gaseous SeHBr, name: bromohydridoselenium by binary-encounter-Bethe (BEB) theory on Hartree-Fock orbitals with an ωB97M-V threshold (remark: not checked against measurements) => electron-impact ionization rate coefficient (Maxwellian electrons, kT = 2 eV) 3.6e-16 m³/s, electron-impact ionization rate coefficient (Maxwellian electrons, kT = 3 eV) 2.6e-15 m³/s, electron-impact ionization rate coefficient (Maxwellian electrons, kT = 5 eV) 1.6e-14 m³/s, electron-impact ionization rate coefficient (Maxwellian electrons, kT = 10 eV) 7.1e-14 m³/s
gaseous HfCl(NH3), name: amminechlorohafnium by binary-encounter-Bethe (BEB) theory on Hartree-Fock orbitals with an ωB97M-V threshold (remark: not checked against measurements; its ionization threshold is unsure; Hartree-Fock's electronic state may differ from DFT's) => electron-impact ionization rate coefficient (Maxwellian electrons, kT = 2 eV) 3e-15 m³/s, electron-impact ionization rate coefficient (Maxwellian electrons, kT = 3 eV) 1.2e-14 m³/s, electron-impact ionization rate coefficient (Maxwellian electrons, kT = 5 eV) 4.2e-14 m³/s, electron-impact ionization rate coefficient (Maxwellian electrons, kT = 10 eV) 1.4e-13 m³/s
gaseous WOF2, name: difluorooxotungsten by binary-encounter-Bethe (BEB) theory on Hartree-Fock orbitals with an ωB97M-V threshold (remark: not checked against measurements; Hartree-Fock's electronic state may differ from DFT's) => electron-impact ionization rate coefficient (Maxwellian electrons, kT = 2 eV) 1.6e-16 m³/s, electron-impact ionization rate coefficient (Maxwellian electrons, kT = 3 eV) 1.2e-15 m³/s, electron-impact ionization rate coefficient (Maxwellian electrons, kT = 5 eV) 7.2e-15 m³/s, electron-impact ionization rate coefficient (Maxwellian electrons, kT = 10 eV) 4e-14 m³/s
gaseous BH2(OSiMe3), name: (trimethylsiloxy)borane by binary-encounter-Bethe (BEB) theory on Hartree-Fock orbitals with an ωB97M-V threshold (remark: not checked against measurements) => electron-impact ionization rate coefficient (Maxwellian electrons, kT = 2 eV) 2e-16 m³/s, electron-impact ionization rate coefficient (Maxwellian electrons, kT = 3 eV) 2e-15 m³/s, electron-impact ionization rate coefficient (Maxwellian electrons, kT = 5 eV) 1.6e-14 m³/s, electron-impact ionization rate coefficient (Maxwellian electrons, kT = 10 eV) 9.5e-14 m³/s
gaseous CCl3Br, name: bromotrichloromethane by binary-encounter-Bethe (BEB) theory on Hartree-Fock orbitals with an ωB97M-V threshold (remark: not checked against measurements) => electron-impact ionization rate coefficient (Maxwellian electrons, kT = 2 eV) 2.7e-16 m³/s, electron-impact ionization rate coefficient (Maxwellian electrons, kT = 3 eV) 2.5e-15 m³/s, electron-impact ionization rate coefficient (Maxwellian electrons, kT = 5 eV) 1.8e-14 m³/s, electron-impact ionization rate coefficient (Maxwellian electrons, kT = 10 eV) 9.9e-14 m³/s
gaseous TiF3(NMe2), name: (dimethylamido)trifluorotitanium by binary-encounter-Bethe (BEB) theory on Hartree-Fock orbitals with an ωB97M-V threshold (remark: not checked against measurements; Hartree-Fock's electronic state may differ from DFT's) => electron-impact ionization rate coefficient (Maxwellian electrons, kT = 2 eV) 1.6e-16 m³/s, electron-impact ionization rate coefficient (Maxwellian electrons, kT = 3 eV) 1.3e-15 m³/s, electron-impact ionization rate coefficient (Maxwellian electrons, kT = 5 eV) 9.8e-15 m³/s, electron-impact ionization rate coefficient (Maxwellian electrons, kT = 10 eV) 6.2e-14 m³/s
gaseous MoCl(CO)2, name: dicarbonylchloromolybdenum by binary-encounter-Bethe (BEB) theory on Hartree-Fock orbitals with an ωB97M-V threshold (remark: not checked against measurements; Hartree-Fock's electronic state may differ from DFT's; a ground state's spin is unsure) => electron-impact ionization rate coefficient (Maxwellian electrons, kT = 2 eV) 3.5e-16 m³/s, electron-impact ionization rate coefficient (Maxwellian electrons, kT = 3 eV) 2.6e-15 m³/s, electron-impact ionization rate coefficient (Maxwellian electrons, kT = 5 eV) 1.7e-14 m³/s, electron-impact ionization rate coefficient (Maxwellian electrons, kT = 10 eV) 8.5e-14 m³/s
gaseous OsI3, name: osmium triiodide by binary-encounter-Bethe (BEB) theory on Hartree-Fock orbitals with an ωB97M-V threshold (remark: not checked against measurements; Hartree-Fock's electronic state may differ from DFT's) => electron-impact ionization rate coefficient (Maxwellian electrons, kT = 2 eV) 8.9e-16 m³/s, electron-impact ionization rate coefficient (Maxwellian electrons, kT = 3 eV) 6.6e-15 m³/s, electron-impact ionization rate coefficient (Maxwellian electrons, kT = 5 eV) 3.8e-14 m³/s, electron-impact ionization rate coefficient (Maxwellian electrons, kT = 10 eV) 1.7e-13 m³/s
gaseous MoCl4(NCMe)2, name: bis(acetonitrile)tetrachloromolybdenum by binary-encounter-Bethe (BEB) theory on Hartree-Fock orbitals with an ωB97M-V threshold (remark: not checked against measurements; its ionization threshold is unsure; Hartree-Fock's electronic state may differ from DFT's) => electron-impact ionization rate coefficient (Maxwellian electrons, kT = 2 eV) 8.6e-16 m³/s, electron-impact ionization rate coefficient (Maxwellian electrons, kT = 3 eV) 6.7e-15 m³/s, electron-impact ionization rate coefficient (Maxwellian electrons, kT = 5 eV) 4.2e-14 m³/s, electron-impact ionization rate coefficient (Maxwellian electrons, kT = 10 eV) 2.1e-13 m³/s
gaseous IrCl3(NH2), name: amidotrichloroiridium by binary-encounter-Bethe (BEB) theory on Hartree-Fock orbitals with an ωB97M-V threshold (remark: not checked against measurements; Hartree-Fock's electronic state may differ from DFT's) => electron-impact ionization rate coefficient (Maxwellian electrons, kT = 2 eV) 2.9e-16 m³/s, electron-impact ionization rate coefficient (Maxwellian electrons, kT = 3 eV) 2.8e-15 m³/s, electron-impact ionization rate coefficient (Maxwellian electrons, kT = 5 eV) 2e-14 m³/s, electron-impact ionization rate coefficient (Maxwellian electrons, kT = 10 eV) 1.1e-13 m³/s
gaseous WOCl4(SMe2), name: tetrachloro(dimethyl sulfide)oxotungsten by binary-encounter-Bethe (BEB) theory on Hartree-Fock orbitals with an ωB97M-V threshold (remark: not checked against measurements; Hartree-Fock's electronic state may differ from DFT's) => electron-impact ionization rate coefficient (Maxwellian electrons, kT = 2 eV) 3.9e-16 m³/s, electron-impact ionization rate coefficient (Maxwellian electrons, kT = 3 eV) 3.8e-15 m³/s, electron-impact ionization rate coefficient (Maxwellian electrons, kT = 5 eV) 2.8e-14 m³/s, electron-impact ionization rate coefficient (Maxwellian electrons, kT = 10 eV) 1.6e-13 m³/s
gaseous CBr2I2, name: dibromodiiodomethane by binary-encounter-Bethe (BEB) theory on Hartree-Fock orbitals with an ωB97M-V threshold (remark: not checked against measurements) => electron-impact ionization rate coefficient (Maxwellian electrons, kT = 2 eV) 8.1e-16 m³/s, electron-impact ionization rate coefficient (Maxwellian electrons, kT = 3 eV) 6.1e-15 m³/s, electron-impact ionization rate coefficient (Maxwellian electrons, kT = 5 eV) 3.6e-14 m³/s, electron-impact ionization rate coefficient (Maxwellian electrons, kT = 10 eV) 1.6e-13 m³/s
gaseous Al(SiCl3)Cl2, name: dichloro(trichlorosilyl)aluminium by binary-encounter-Bethe (BEB) theory on Hartree-Fock orbitals with an ωB97M-V threshold (remark: not checked against measurements) => electron-impact ionization rate coefficient (Maxwellian electrons, kT = 2 eV) 2.7e-16 m³/s, electron-impact ionization rate coefficient (Maxwellian electrons, kT = 3 eV) 2.9e-15 m³/s, electron-impact ionization rate coefficient (Maxwellian electrons, kT = 5 eV) 2.3e-14 m³/s, electron-impact ionization rate coefficient (Maxwellian electrons, kT = 10 eV) 1.3e-13 m³/s
gaseous SiBr(OMe)2, name: bromodimethoxosilicon by binary-encounter-Bethe (BEB) theory on Hartree-Fock orbitals with an ωB97M-V threshold (remark: not checked against measurements) => electron-impact ionization rate coefficient (Maxwellian electrons, kT = 2 eV) 4.3e-16 m³/s, electron-impact ionization rate coefficient (Maxwellian electrons, kT = 3 eV) 3.1e-15 m³/s, electron-impact ionization rate coefficient (Maxwellian electrons, kT = 5 eV) 1.9e-14 m³/s, electron-impact ionization rate coefficient (Maxwellian electrons, kT = 10 eV) 9.9e-14 m³/s
gaseous SiH2(NsBu2), name: (di-sec-butylamido)dihydridosilicon by binary-encounter-Bethe (BEB) theory on Hartree-Fock orbitals with an ωB97M-V threshold (remark: not checked against measurements) => electron-impact ionization rate coefficient (Maxwellian electrons, kT = 2 eV) 9.7e-16 m³/s, electron-impact ionization rate coefficient (Maxwellian electrons, kT = 3 eV) 5.9e-15 m³/s, electron-impact ionization rate coefficient (Maxwellian electrons, kT = 5 eV) 3.5e-14 m³/s, electron-impact ionization rate coefficient (Maxwellian electrons, kT = 10 eV) 1.8e-13 m³/s
gaseous InClBr, name: bromochloroindium by binary-encounter-Bethe (BEB) theory on Hartree-Fock orbitals with an ωB97M-V threshold (remark: not checked against measurements) => electron-impact ionization rate coefficient (Maxwellian electrons, kT = 2 eV) 3.5e-16 m³/s, electron-impact ionization rate coefficient (Maxwellian electrons, kT = 3 eV) 2.8e-15 m³/s, electron-impact ionization rate coefficient (Maxwellian electrons, kT = 5 eV) 1.8e-14 m³/s, electron-impact ionization rate coefficient (Maxwellian electrons, kT = 10 eV) 8.5e-14 m³/s
gaseous SbCl3(PH3), name: trichloro(phosphine)antimony by binary-encounter-Bethe (BEB) theory on Hartree-Fock orbitals with an ωB97M-V threshold (remark: not checked against measurements) => electron-impact ionization rate coefficient (Maxwellian electrons, kT = 2 eV) 3.9e-16 m³/s, electron-impact ionization rate coefficient (Maxwellian electrons, kT = 3 eV) 3.6e-15 m³/s, electron-impact ionization rate coefficient (Maxwellian electrons, kT = 5 eV) 2.5e-14 m³/s, electron-impact ionization rate coefficient (Maxwellian electrons, kT = 10 eV) 1.3e-13 m³/s
gaseous PdCl, name: palladium monochloride by binary-encounter-Bethe (BEB) theory on Hartree-Fock orbitals with an ωB97M-V threshold (remark: not checked against measurements; Hartree-Fock's electronic state may differ from DFT's) => electron-impact ionization rate coefficient (Maxwellian electrons, kT = 2 eV) 3.5e-16 m³/s, electron-impact ionization rate coefficient (Maxwellian electrons, kT = 3 eV) 2.6e-15 m³/s, electron-impact ionization rate coefficient (Maxwellian electrons, kT = 5 eV) 1.5e-14 m³/s, electron-impact ionization rate coefficient (Maxwellian electrons, kT = 10 eV) 7.1e-14 m³/s
gaseous SeHMe, name: hydrido(methyl)selenium by binary-encounter-Bethe (BEB) theory on Hartree-Fock orbitals with an ωB97M-V threshold (remark: not checked against measurements) => electron-impact ionization rate coefficient (Maxwellian electrons, kT = 2 eV) 3.9e-16 m³/s, electron-impact ionization rate coefficient (Maxwellian electrons, kT = 3 eV) 2.6e-15 m³/s, electron-impact ionization rate coefficient (Maxwellian electrons, kT = 5 eV) 1.4e-14 m³/s, electron-impact ionization rate coefficient (Maxwellian electrons, kT = 10 eV) 6.3e-14 m³/s
gaseous Zn(CH2tBu)Cl, name: chloro(neopentyl)zinc by binary-encounter-Bethe (BEB) theory on Hartree-Fock orbitals with an ωB97M-V threshold (remark: not checked against measurements) => electron-impact ionization rate coefficient (Maxwellian electrons, kT = 2 eV) 3e-16 m³/s, electron-impact ionization rate coefficient (Maxwellian electrons, kT = 3 eV) 2.9e-15 m³/s, electron-impact ionization rate coefficient (Maxwellian electrons, kT = 5 eV) 2.1e-14 m³/s, electron-impact ionization rate coefficient (Maxwellian electrons, kT = 10 eV) 1.2e-13 m³/s
gaseous AlH(SMe), name: hydrido(methanethiolato)aluminium by binary-encounter-Bethe (BEB) theory on Hartree-Fock orbitals with an ωB97M-V threshold (remark: not checked against measurements) => electron-impact ionization rate coefficient (Maxwellian electrons, kT = 2 eV) 7.9e-16 m³/s, electron-impact ionization rate coefficient (Maxwellian electrons, kT = 3 eV) 4.6e-15 m³/s, electron-impact ionization rate coefficient (Maxwellian electrons, kT = 5 eV) 2.3e-14 m³/s, electron-impact ionization rate coefficient (Maxwellian electrons, kT = 10 eV) 9.4e-14 m³/s
gaseous GeF2Cl, name: chlorodifluorogermyl radical by binary-encounter-Bethe (BEB) theory on Hartree-Fock orbitals with an ωB97M-V threshold (remark: not checked against measurements) => electron-impact ionization rate coefficient (Maxwellian electrons, kT = 2 eV) 6.8e-17 m³/s, electron-impact ionization rate coefficient (Maxwellian electrons, kT = 3 eV) 7.3e-16 m³/s, electron-impact ionization rate coefficient (Maxwellian electrons, kT = 5 eV) 6.1e-15 m³/s, electron-impact ionization rate coefficient (Maxwellian electrons, kT = 10 eV) 3.9e-14 m³/s
gaseous SbCl2I, name: dichloroiodoantimony by binary-encounter-Bethe (BEB) theory on Hartree-Fock orbitals with an ωB97M-V threshold (remark: not checked against measurements) => electron-impact ionization rate coefficient (Maxwellian electrons, kT = 2 eV) 4.9e-16 m³/s, electron-impact ionization rate coefficient (Maxwellian electrons, kT = 3 eV) 4e-15 m³/s, electron-impact ionization rate coefficient (Maxwellian electrons, kT = 5 eV) 2.5e-14 m³/s, electron-impact ionization rate coefficient (Maxwellian electrons, kT = 10 eV) 1.2e-13 m³/s
gaseous V(O)Me2, name: dimethyloxovanadium by binary-encounter-Bethe (BEB) theory on Hartree-Fock orbitals with an ωB97M-V threshold (remark: not checked against measurements; Hartree-Fock's electronic state may differ from DFT's) => electron-impact ionization rate coefficient (Maxwellian electrons, kT = 2 eV) 2.6e-16 m³/s, electron-impact ionization rate coefficient (Maxwellian electrons, kT = 3 eV) 2e-15 m³/s, electron-impact ionization rate coefficient (Maxwellian electrons, kT = 5 eV) 1.3e-14 m³/s, electron-impact ionization rate coefficient (Maxwellian electrons, kT = 10 eV) 7.1e-14 m³/s
gaseous Ta(NtBu)(OH)3, name: (tert-butylimido)trihydroxotantalum by binary-encounter-Bethe (BEB) theory on Hartree-Fock orbitals with an ωB97M-V threshold (remark: not checked against measurements; Hartree-Fock's electronic state may differ from DFT's) => electron-impact ionization rate coefficient (Maxwellian electrons, kT = 2 eV) 5e-16 m³/s, electron-impact ionization rate coefficient (Maxwellian electrons, kT = 3 eV) 3.8e-15 m³/s, electron-impact ionization rate coefficient (Maxwellian electrons, kT = 5 eV) 2.5e-14 m³/s, electron-impact ionization rate coefficient (Maxwellian electrons, kT = 10 eV) 1.4e-13 m³/s
gaseous Hf(NMe2)2, name: bis(dimethylamido)hafnium by binary-encounter-Bethe (BEB) theory on Hartree-Fock orbitals with an ωB97M-V threshold (remark: not checked against measurements; Hartree-Fock's electronic state may differ from DFT's) => electron-impact ionization rate coefficient (Maxwellian electrons, kT = 2 eV) 3e-15 m³/s, electron-impact ionization rate coefficient (Maxwellian electrons, kT = 3 eV) 1.2e-14 m³/s, electron-impact ionization rate coefficient (Maxwellian electrons, kT = 5 eV) 4.8e-14 m³/s, electron-impact ionization rate coefficient (Maxwellian electrons, kT = 10 eV) 1.8e-13 m³/s
gaseous Zr(NH2)2(NMe2), name: diamido(dimethylamido)zirconium by binary-encounter-Bethe (BEB) theory on Hartree-Fock orbitals with an ωB97M-V threshold (remark: not checked against measurements; Hartree-Fock's electronic state may differ from DFT's) => electron-impact ionization rate coefficient (Maxwellian electrons, kT = 2 eV) 1.9e-15 m³/s, electron-impact ionization rate coefficient (Maxwellian electrons, kT = 3 eV) 8.2e-15 m³/s, electron-impact ionization rate coefficient (Maxwellian electrons, kT = 5 eV) 3.5e-14 m³/s, electron-impact ionization rate coefficient (Maxwellian electrons, kT = 10 eV) 1.4e-13 m³/s
gaseous CHF=CF, name: 1,2-difluorovinyl radical by binary-encounter-Bethe (BEB) theory on Hartree-Fock orbitals with an ωB97M-V threshold (remark: not checked against measurements) => electron-impact ionization rate coefficient (Maxwellian electrons, kT = 2 eV) 5.9e-17 m³/s, electron-impact ionization rate coefficient (Maxwellian electrons, kT = 3 eV) 5.4e-16 m³/s, electron-impact ionization rate coefficient (Maxwellian electrons, kT = 5 eV) 4e-15 m³/s, electron-impact ionization rate coefficient (Maxwellian electrons, kT = 10 eV) 2.6e-14 m³/s
gaseous Co(C2Me2)(CO)(NO), name: (2-butyne)(carbonyl)(nitrosyl)cobalt by binary-encounter-Bethe (BEB) theory on Hartree-Fock orbitals with an ωB97M-V threshold (remark: not checked against measurements; its ionization threshold is unsure; Hartree-Fock's electronic state may differ from DFT's; spin-contaminated) => electron-impact ionization rate coefficient (Maxwellian electrons, kT = 2 eV) 4.8e-16 m³/s, electron-impact ionization rate coefficient (Maxwellian electrons, kT = 3 eV) 3.1e-15 m³/s, electron-impact ionization rate coefficient (Maxwellian electrons, kT = 5 eV) 1.9e-14 m³/s, electron-impact ionization rate coefficient (Maxwellian electrons, kT = 10 eV) 9.9e-14 m³/s
gaseous NHSiMe3, name: trimethylsilylaminyl radical by binary-encounter-Bethe (BEB) theory on Hartree-Fock orbitals with an ωB97M-V threshold (remark: not checked against measurements) => electron-impact ionization rate coefficient (Maxwellian electrons, kT = 2 eV) 1.9e-16 m³/s, electron-impact ionization rate coefficient (Maxwellian electrons, kT = 3 eV) 1.9e-15 m³/s, electron-impact ionization rate coefficient (Maxwellian electrons, kT = 5 eV) 1.5e-14 m³/s, electron-impact ionization rate coefficient (Maxwellian electrons, kT = 10 eV) 8.7e-14 m³/s
gaseous HfH(iPr)3, name: hydridotriisopropylhafnium by binary-encounter-Bethe (BEB) theory on Hartree-Fock orbitals with an ωB97M-V threshold (remark: not checked against measurements; Hartree-Fock's electronic state may differ from DFT's) => electron-impact ionization rate coefficient (Maxwellian electrons, kT = 2 eV) 1.1e-15 m³/s, electron-impact ionization rate coefficient (Maxwellian electrons, kT = 3 eV) 7.2e-15 m³/s, electron-impact ionization rate coefficient (Maxwellian electrons, kT = 5 eV) 4.3e-14 m³/s, electron-impact ionization rate coefficient (Maxwellian electrons, kT = 10 eV) 2.1e-13 m³/s
gaseous WHCl5, name: pentachlorohydridotungsten by binary-encounter-Bethe (BEB) theory on Hartree-Fock orbitals with an ωB97M-V threshold (remark: not checked against measurements; Hartree-Fock's electronic state may differ from DFT's) => electron-impact ionization rate coefficient (Maxwellian electrons, kT = 2 eV) 2.5e-16 m³/s, electron-impact ionization rate coefficient (Maxwellian electrons, kT = 3 eV) 2.7e-15 m³/s, electron-impact ionization rate coefficient (Maxwellian electrons, kT = 5 eV) 2.1e-14 m³/s, electron-impact ionization rate coefficient (Maxwellian electrons, kT = 10 eV) 1.2e-13 m³/s